Calculated properties

DFT-LDA gives the rock-salt phase of AlN containing 6.25 at.% Be (cation basis) with a compensating N-site vacancy fraction of 2.08% (zero pressure, one Al45Be3N47 SQS) (remark: not checked against measurements) a unit-cell edge length a of 4.004 angstrom. DFT (PBEsol) gives an anatase TiO2 supercell of 8 formula units with 1 La substituting for Ti and 1 Cl for O (lowest in energy of the configurations sampled, Cm structure relaxed to zero stress, undistorted anatase axes a ≤ b) (remark: not checked against measurements; the anatase cell is partly reconstructed; its symmetry isn't settled) a unit-cell edge length a of 3.740 angstrom, a cell parameter along the b axis of 4.220 angstrom, a length of lattice vector c of 9.906 angstrom, a cell volume per formula unit of 38.98 Å3 and a maximum lattice angle deviation from 90° of 4.0 deg.